PbHf3O8(111) surface (P-42m) | DFT (r2SCAN) (remark: perhaps lowered by a distortion) | γ_surf 1.28 J/m^2
In4WO5 (P2/c) | DFT (r2SCAN) (remark: the magnetic order is undecided) | largest site-resolved magnetic moment 0.17 Bohr magnetons | saturation magnetisation μ_0M_s 0.02 T | modulus of the electron spin polarization P(E_F) 31 % | magnetic energy difference ΔE = E_other − E_FM (lowest-energy other order) 0.0 meV per magnetic atom